| Crystal | Case | Functional | Remark | Reaction energy of ligand uptake [eV] |
|---|---|---|---|---|
| fluorinated alpha-Al2O3(0001), 15.3 F/nm² | reaction Al(NMe2)* + F* + Ga(NMe2)3(g) → Al(NMe2)2* + GaF(NMe2)2(g) at a top Al atom (originally bonded to 3 O and 3 F), 1.37 nm^2 surface supercell | HSE06-D3(BJ)//r²SCAN+rVV10 | not checked against measurements; a state may be metastable | 1.94 |